DFT results

When ordered Ba5Sb0.5P3.5 [C2] is calculated with DFT-HSE06 (remark: doubtful: it includes the strain energy of another functional's geometry), the ΔH_mix relative to Ba5P4 (Cmce) and Ba5Sb4 (Cmce) is 18.07 meV atom⁻¹.